Computed values

a free-standing (100) film of 6 cation layers cut from antipolar orthorhombic (Pbca) HfO2, indexed on a 10.0 × 5.2 × 5.0 Å cell, 2×1 cell, bare
functional: HSE06 on r2SCAN+rVV10 geometries
remark: not checked against measurements; the k-mesh can miss a band edge
electron affinity E_vac − EC (bulk EC, avg. of both faces): 3.39 eV

N substituting for Se beside an empty Se site in the other Se sublayer of an unsupported 2H-MoSe2 monolayer
functional: r2SCAN+rVV10
remark: such values missed their lab check
(1+/0) thermodynamic transition level above the valence band edge: 0.42 eV
donor ionization energy (1+/0): 1.15 eV
vacuum-aligned ε(+1/0): -5.16 eV
acceptor ionization energy (0/1-): 1.23 eV
(0/1-) thermodynamic transition level below the conduction band edge: 0.34 eV
vacuum-aligned ε(0/-1): -4.35 eV

IrCl2(a) → IrCl(a) + Cl(a) on IrAl(110)-Al/Ir
functional: harmonic transition-state theory on rev-vdW-DF2
remark: this method missed its lab check on barriers; only an estimate, as no saddle converged
log10 of the forward rate constant in s⁻¹ at 200 °C: 9.5
log10 of the forward rate constant in s⁻¹ at 300 °C: 10.2
log10 of the forward rate constant in s⁻¹ at 400 °C: 10.6
log10 of the reverse rate constant in s⁻¹ at 300 °C, per site at unit coverages: 9.3

gaseous InH2(OiPr), name: dihydrido(isopropoxo)indium
functional: binary-encounter-Bethe (BEB) theory on Hartree-Fock orbitals with an ωB97M-V threshold
remark: not checked against measurements
Maxwellian EII rate coefficient at kT_e = 2 eV: 3.8e-16 m³/s
Maxwellian EII rate coefficient at kT_e = 3 eV: 3e-15 m³/s
Maxwellian EII rate coefficient at kT_e = 5 eV: 1.9e-14 m³/s
Maxwellian EII rate coefficient at kT_e = 10 eV: 9.9e-14 m³/s